Calculated properties

formula	symmetry	case	functional	remark	result
NiFe₂Zr₃	I4/mmm, #139	-	DFT-r2SCAN	doubtful	heat of formation -0.14 eV per atom
Nb₃ZrSe₈	R-3m, #166	with the lattice vectors of ZrTi₃Se₈	r2SCAN+rVV10	-	N(E) within ~0.4 eV of EF 0.543 states/eV per atom